First-principles data

With r2SCAN+rVV10, we obtain for Ba2CaSnSe4 (P2/m, #10) an electron effective mass along [010] of 0.39 m₀, a conduction-band effective mass along the [101] axis of 0.40 m₀ and a conduction-band effective mass along the [10−1] axis of 0.64 m₀.
Calculations on V3BO6 (Pnma, #62) with r2SCAN+U yield an electron effective mass along [010] of 2.0 m₀, an electron effective mass along a of 39 m₀ and a m_e*[001] of 50 m₀.